Simulation summary

DFT (LDA) gives Ca2Ti2SnO8 (C2/m) (+1.5% uniaxial deformation along [001]) a calculated band gap of 3.00 eV.
DFT-HSE06 predicts that Ca2Ir3As4 (P4mm) (with the lattice vectors of Ca2Co3As4) has a calculated band gap of 0.00 eV.